Simulation summary

Crystal  Case  Functional  Remark  Result
solid Ir(C15H27Si)(C6H10) (C15H27Si has SMILES Cc1c(C)c([Si](C)(C)C(C)(C)C)[c-](C)c1C, C6H10 has SMILES C=C(C)C(=C)C)  molecular crystal, space group P-1, 2 formula units per primitive cell, hypothetical packing copied from the Rh analogue  rev-vdW-DF2  this method missed its lab check on differences between like compounds; this functional's sublimation energies depend on the pseudopotentials  E_sub (no ZPE or thermal corrections) 126.8 kJ/mol; ΔH_subl at 298 K (est., static energy less 2RT) 121.8 kJ/mol; negative of the intermolecular lattice energy 129.9 kJ/mol; energy change on relaxing an isolated molecule from its crystal geometry -3.1 kJ/mol
solid Cu2(C6H10)2(C2O4) (C6H10 has SMILES CCC#CCC, C2O4 has SMILES O=C([O-])C(=O)[O-])  crystal of discrete molecules packed in P21/c, 2 f.u. in the primitive cell  rev-vdW-DF2  this method missed its lab check on differences between like compounds; this functional's sublimation energies depend on the pseudopotentials  E_sub (no ZPE or thermal corrections) 174.5 kJ/mol; enthalpy of sublimation at 298 K 170.7 kJ/mol; negative of the intermolecular lattice energy 183.1 kJ/mol; energy change on relaxing an isolated molecule from its crystal geometry -8.6 kJ/mol
solid In(OtBu)3(C2H7N) (C2H7N has SMILES CNC)  hypothetical P21/c molecular crystal with the packing of its Ga counterpart, primitive cell with Z = 4, disorder represented by an ordered model  r²SCAN+rVV10//rev-vdW-DF2  the same calculation in rev-vdW-DF2 missed its lab check on differences between like compounds; the real compound may be bridged, and far less volatile  E_sub (no ZPE or thermal corrections) 130.3 kJ/mol; ΔH_subl at 298 K (est., static energy less 2RT) 125.4 kJ/mol
solid Mo(C8H10)(CO)3 (C8H10 has SMILES Cc1cccc(C)c1)  molecular solid, P21/m, 2 f.u. per primitive cell, assumed isostructural with the chromium analogue  r²SCAN+rVV10//rev-vdW-DF2  the same calculation in rev-vdW-DF2 missed its lab check on differences between like compounds  E_sub (no ZPE or thermal corrections) 117.5 kJ/mol; enthalpy of sublimation at 298 K 111.5 kJ/mol
the sublimation 1/2 Ga2(NEt2)2(tBu)2H2(s) → GaC8H20N(g)  molecular crystal, space group P21/c, 2 formula units per primitive cell  r²SCAN-D4//rev-vdW-DF2  the same calculation in rev-vdW-DF2 missed its lab check on differences between like compounds  E_sub (no ZPE or thermal corrections) 151.8 kJ/mol; ΔH_subl at 298 K (est., static energy less 2RT) 146.9 kJ/mol
solid Gd(C8H17N2)3 (C8H17N2 has SMILES CC[N-]C(C)=NC(C)(C)C)  crystal of discrete molecules packed in P21/c, 4 f.u. in the primitive cell  PBE0-D4//rev-vdW-DF2  the same calculation in rev-vdW-DF2 missed its lab check on differences between like compounds  E_sub (no ZPE or thermal corrections) 124.7 kJ/mol; ΔH_subl at 298 K (est., static energy less 2RT) 119.8 kJ/mol; D4 dispersion correction to the static sublimation energy 153.2 kJ/mol
solid In(CH2tBu)2(acac) (CH2tBu has SMILES CC(C)(C)[CH2-])  crystal of discrete molecules packed in P-1, 2 f.u. in the primitive cell  r²SCAN-D4//rev-vdW-DF2  the same calculation in rev-vdW-DF2 missed its lab check on differences between like compounds  E_sub (no ZPE or thermal corrections) 113.0 kJ/mol; enthalpy of sublimation at 298 K 108.1 kJ/mol; D4 dispersion correction to the static sublimation energy 70.9 kJ/mol
solid Hf(C11H19O4)2(OtBu)2 (C11H19O4 has SMILES CC(C)(C)OC(=O)C=C([O-])OC(C)(C)C)  hypothetical P-1 molecular crystal with the packing of its Zr counterpart, primitive cell with Z = 4, disorder represented by an ordered model  r²SCAN-D4//rev-vdW-DF2  the same calculation in rev-vdW-DF2 missed its lab check on differences between like compounds  E_sub (no ZPE or thermal corrections) 136.5 kJ/mol; ΔH_subl at 298 K (est., static energy less 2RT) 131.5 kJ/mol; D4 dispersion correction to the static sublimation energy 100.2 kJ/mol
solid Ag(C9H27Si4)(C11H20N2) (C9H27Si4 has SMILES C[Si](C)(C)[Si-]([Si](C)(C)C)[Si](C)(C)C, C11H20N2 has SMILES CC(C)(C)n1[c-][n+](C(C)(C)C)cc1)  crystal of discrete molecules packed in P21/c, 4 f.u. in the primitive cell  rev-vdW-DF2  this method missed its lab check on differences between like compounds; this functional's sublimation energies depend on the pseudopotentials  E_sub (no ZPE or thermal corrections) 160.0 kJ/mol; ΔH_subl at 298 K (est., static energy less 2RT) 155.1 kJ/mol; negative of the intermolecular lattice energy 165.7 kJ/mol; energy change on relaxing an isolated molecule from its crystal geometry -5.7 kJ/mol
sublimation 1/2 In2(C8H18As)2(Et)4(s) → InAsC12H28(g) (C8H18As has SMILES CC(C)(C)[As-]C(C)(C)C)  crystal of discrete molecules packed in P2/c, 2 f.u. in the primitive cell  r²SCAN-D4//rev-vdW-DF2  the same calculation in rev-vdW-DF2 missed its lab check on differences between like compounds  E_sub (no ZPE or thermal corrections) 163.7 kJ/mol; ΔH_subl at 298 K (est., static energy less 2RT) 158.7 kJ/mol
sublimation 1/2 Zn2(C7H12NS2)4(s) → ZnC14H24N2S4(g) (C7H12NS2 has SMILES S=C([S-])N1CCCCCC1)  crystal of discrete molecules packed in P21/c, 2 f.u. in the primitive cell  PBE0-D4//rev-vdW-DF2  the same calculation in rev-vdW-DF2 missed its lab check on differences between like compounds  E_sub (no ZPE or thermal corrections) 167.2 kJ/mol; ΔH_subl at 298 K (est., static energy less 2RT) 162.2 kJ/mol
solid Ir(C5Me5)(allyl)(C2F5) (C2F5 has SMILES F[C-](F)C(F)(F)F)  crystal of discrete molecules packed in P-1, 4 f.u. in the primitive cell  r²SCAN-D4//rev-vdW-DF2  the same calculation in rev-vdW-DF2 missed its lab check on differences between like compounds  E_sub (no ZPE or thermal corrections) 111.8 kJ/mol; ΔH_subl at 298 K (est., static energy less 2RT) 106.9 kJ/mol; D4 dispersion correction to the static sublimation energy 64.0 kJ/mol
solid Al(C7H9O2)3 (C7H9O2 has SMILES CC(=O)C1=C([O-])CCC1)  crystal of discrete molecules packed in P21/c, 4 f.u. in the primitive cell  r²SCAN+rVV10//rev-vdW-DF2  the same calculation in rev-vdW-DF2 missed its lab check on differences between like compounds  E_sub (no ZPE or thermal corrections) 196.0 kJ/mol; ΔH_subl at 298 K (est., static energy less 2RT) 191.0 kJ/mol
the sublimation 2 Al(C7H18N2)H3(s) → Al2C14H42N4(g) (C7H18N2 has SMILES CN(C)CCCN(C)C)  chain structure, space group Pbca, 8 formula units per primitive cell  r²SCAN+rVV10//rev-vdW-DF2  the same calculation in rev-vdW-DF2 missed its lab check on differences between like compounds  E_sub (no ZPE or thermal corrections) 176.5 kJ/mol; ΔH_subl at 298 K (est., static energy less 2RT) 171.6 kJ/mol
solid Sr(C14H23)2(thf) (C14H23 has SMILES CC(C)c1cc(C(C)C)c(C(C)C)[cH-]1)  molecular crystal, space group C2/c, 2 formula units per primitive cell  r²SCAN+rVV10//rev-vdW-DF2  the same calculation in rev-vdW-DF2 missed its lab check on differences between like compounds  E_sub (no ZPE or thermal corrections) 187.3 kJ/mol; ΔH_subl at 298 K (est., static energy less 2RT) 182.4 kJ/mol
solid In(C10H18NO2)2Cl (C10H18NO2 has SMILES CCOCCCN=C(C)C=C(C)[O-])  molecular solid, P21/c, 4 f.u. per primitive cell, assumed isostructural with the gallium analogue  r²SCAN+rVV10//rev-vdW-DF2  the same calculation in rev-vdW-DF2 missed its lab check on differences between like compounds  E_sub (no ZPE or thermal corrections) 189.7 kJ/mol; ΔH_subl at 298 K (est., static energy less 2RT) 184.8 kJ/mol
sublimation Ga2(C7H17N2O)2(Me)4(s) → Ga2(C7H17N2O)2(Me)4(g) (C7H17N2O has SMILES CN(C)CC([O-])CN(C)C)  molecular crystal, space group P-1, 1 formula unit per primitive cell, hypothetical packing copied from the In analogue, an ordered model of a disordered crystal  r²SCAN+rVV10//rev-vdW-DF2  the same calculation in rev-vdW-DF2 missed its lab check on differences between like compounds  E_sub (no ZPE or thermal corrections) 149.3 kJ/mol; ΔH_subl at 298 K (est., static energy less 2RT) 144.4 kJ/mol
solid Ti(hmds)2Cl2  molecular crystal, space group P212121, 4 formula units per primitive cell  PBE0-D4//rev-vdW-DF2  the same calculation in rev-vdW-DF2 missed its lab check on differences between like compounds  E_sub (no ZPE or thermal corrections) 104.4 kJ/mol; ΔH_subl at 298 K (est., static energy less 2RT) 99.5 kJ/mol; D4 dispersion correction to the static sublimation energy 123.7 kJ/mol
solid Ga(C4H11N)(Me)Cl2 (C4H11N has SMILES CC(C)(C)N)  molecular crystal, space group P212121, 4 formula units per primitive cell, hypothetical packing copied from the Al analogue  r²SCAN-D4//rev-vdW-DF2  the same calculation in rev-vdW-DF2 missed its lab check on differences between like compounds  E_sub (no ZPE or thermal corrections) 112.3 kJ/mol; enthalpy of sublimation at 298 K 106.9 kJ/mol; D4 dispersion correction to the static sublimation energy 46.4 kJ/mol
solid W(C4H7)(C5H5)(CO)2 (C4H7 has SMILES C=C([CH2-])C)  molecular solid, P21/c, 4 f.u. per primitive cell, assumed isostructural with the chromium analogue  r²SCAN+rVV10//rev-vdW-DF2  the same calculation in rev-vdW-DF2 missed its lab check on differences between like compounds  E_sub (no ZPE or thermal corrections) 111.6 kJ/mol; ΔH_subl at 298 K (est., static energy less 2RT) 106.6 kJ/mol
solid Ag(C8H23Si3)(C11H20N2) (C8H23Si3 has SMILES CC[Si-]([Si](C)(C)C)[Si](C)(C)C, C11H20N2 has SMILES CC(C)(C)n1[c-][n+](C(C)(C)C)cc1)  crystal of discrete molecules packed in P-1, 2 f.u. in the primitive cell  rev-vdW-DF2  this method missed its lab check on differences between like compounds; this functional's sublimation energies depend on the pseudopotentials  E_sub (no ZPE or thermal corrections) 157.2 kJ/mol; enthalpy of sublimation at 298 K 153.4 kJ/mol; negative of the intermolecular lattice energy 163.1 kJ/mol; energy change on relaxing an isolated molecule from its crystal geometry -5.9 kJ/mol
solid Hf(thd)3(NO3)  molecular crystal, sp. gr. P-1, Z_prim = 2, one ordered configuration of the disordered crystal  rev-vdW-DF2  this method missed its lab check on differences between like compounds; this functional's sublimation energies depend on the pseudopotentials  E_sub (no ZPE or thermal corrections) 173.8 kJ/mol; ΔH_subl at 298 K (est., static energy less 2RT) 168.9 kJ/mol; negative of the intermolecular lattice energy 185.9 kJ/mol; energy change on relaxing an isolated molecule from its crystal geometry -12.1 kJ/mol
sublimation 1/2 Ta2(NEt2)4Cl6(s) → TaC8Cl3H20N2(g)  crystal of discrete molecules packed in P-1, 2 f.u. in the primitive cell  rev-vdW-DF2  this method missed its lab check on differences between like compounds; this functional's sublimation energies depend on the pseudopotentials  E_sub (no ZPE or thermal corrections) 130.1 kJ/mol; ΔH_subl at 298 K (est., static energy less 2RT) 125.1 kJ/mol
sublimation 1/2 Al2(NHtBu)2Cl4(s) → AlC4Cl2H10N(g)  molecular solid, P21/c, 2 f.u. per primitive cell, assumed isostructural with the gallium analogue  r²SCAN+rVV10//rev-vdW-DF2  the same calculation in rev-vdW-DF2 missed its lab check on differences between like compounds  E_sub (no ZPE or thermal corrections) 209.6 kJ/mol; enthalpy of sublimation at 298 K 203.5 kJ/mol
solid C3H6F5NOSi (SMILES C[N+]1(C)O[Si-]1(F)(F)C(F)(F)F)  orthorhombic molecular crystal, Pnma (No. 62), Z = 4  r²SCAN-D4//rev-vdW-DF2  the same calculation in rev-vdW-DF2 missed its lab check on differences between like compounds; the molecule's bonding changes as it leaves the crystal  E_sub (no ZPE or thermal corrections) 71.4 kJ/mol; enthalpy of sublimation at 298 K 66.2 kJ/mol; D4 dispersion correction to the static sublimation energy 29.6 kJ/mol
the sublimation Cu2(iPr-amd)2(s) → Cu2(iPr-amd)2(g)  molecular crystal, space group C2/c, 4 formula units per primitive cell  rev-vdW-DF2  this method missed its lab check on differences between like compounds; this functional's sublimation energies depend on the pseudopotentials  E_sub (no ZPE or thermal corrections) 143.6 kJ/mol; enthalpy of sublimation at 298 K 139.9 kJ/mol; negative of the intermolecular lattice energy 146.9 kJ/mol; energy change on relaxing an isolated molecule from its crystal geometry -3.3 kJ/mol
solid Ba(C5Me5)2(C4H13N3) (C4H13N3 has SMILES NCCNCCN)  molecular crystal, sp. gr. C2/c, Z_prim = 4, one ordered configuration of the disordered crystal  r²SCAN-D4//rev-vdW-DF2  the same calculation in rev-vdW-DF2 missed its lab check on differences between like compounds  E_sub (no ZPE or thermal corrections) 161.2 kJ/mol; ΔH_subl at 298 K (est., static energy less 2RT) 156.2 kJ/mol; D4 dispersion correction to the static sublimation energy 89.5 kJ/mol
solid Ti(C5H5)2(CH3Se)2 (CH3Se has SMILES C[Se-])  molecular crystal, space group P41212, 4 formula units per primitive cell  rev-vdW-DF2  this method missed its lab check on differences between like compounds; this functional's sublimation energies depend on the pseudopotentials  E_sub (no ZPE or thermal corrections) 125.5 kJ/mol; enthalpy of sublimation at 298 K 121.1 kJ/mol; negative of the intermolecular lattice energy 128.6 kJ/mol; energy change on relaxing an isolated molecule from its crystal geometry -3.1 kJ/mol
sublimation 1/2 Ga2(NEt2)2H4(s) → GaC4H12N(g)  molecular solid, P21/c, 2 f.u. per primitive cell, assumed isostructural with the aluminum analogue  r²SCAN-D4//rev-vdW-DF2  the same calculation in rev-vdW-DF2 missed its lab check on differences between like compounds  E_sub (no ZPE or thermal corrections) 143.0 kJ/mol; ΔH_subl at 298 K (est., static energy less 2RT) 138.0 kJ/mol
solid-to-gas conversion of 1/2 Nb2Cl10 into NbCl5  crystal of discrete molecules packed in P21/c, 2 f.u. in the primitive cell  rev-vdW-DF2  this method missed its lab check on differences between like compounds; this functional's sublimation energies depend on the pseudopotentials  E_sub (no ZPE or thermal corrections) 85.5 kJ/mol; enthalpy of sublimation at 298 K 80.6 kJ/mol
solid Hf(mmp)2(OtBu)2  molecular crystal, space group P212121, 4 formula units per primitive cell, an ordered model of a disordered crystal  PBE0-D4//rev-vdW-DF2  the same calculation in rev-vdW-DF2 missed its lab check on differences between like compounds  E_sub (no ZPE or thermal corrections) 105.1 kJ/mol; ΔH_subl at 298 K (est., static energy less 2RT) 100.1 kJ/mol; D4 dispersion correction to the static sublimation energy 121.1 kJ/mol
solid Ru(C10H18N2P)2(nbd) (C10H18N2P has SMILES CC(C)(C)c1n[n-]c(C(C)(C)C)p1)  molecular crystal, sp. gr. P-1, Z_prim = 2, one ordered configuration of the disordered crystal  PBE0-D4//rev-vdW-DF2  the same calculation in rev-vdW-DF2 missed its lab check on differences between like compounds  E_sub (no ZPE or thermal corrections) 134.4 kJ/mol; ΔH_subl at 298 K (est., static energy less 2RT) 129.5 kJ/mol; D4 dispersion correction to the static sublimation energy 163.2 kJ/mol